Computed values

crystal	symmetry	system	functional	conduction band minimum below the vacuum level [eV]	measured
tin sulfide (SnS)	No. 62	(010) surface, 4.0 Å thin film	MS2	3.91	SnS (Pnma): electron affinity = 3.65 eV (single crystal, 300 K, XPS and IPES)
hafnium zirconium oxide (HfZrO4)	No. 119	(100) surface, 6.0 Å thin film	PBEsol	2.88	-